Simulation summary

ordered Ga$_{0.875}$Al$_{0.125}$As (space group F$\bar{4}$3m), aluminum-site barium (BaAl), an ordered alloy / DD-RSH-CAM / distance from the Ba atom to its nearest neighbour, As (charge +1): 2.89 Å / displacement of the Ba atom from the lattice site (charge +1): 1.17 Å / distance from the Ba atom to its nearest neighbour, As (charge 0): 2.93 Å / displacement of the Ba atom from the lattice site (charge 0): 1.01 Å / distance from the Ba atom to its nearest neighbour, As (charge -1): 2.93 Å / displacement of the Ba atom from the lattice site (charge -1): 1.00 Å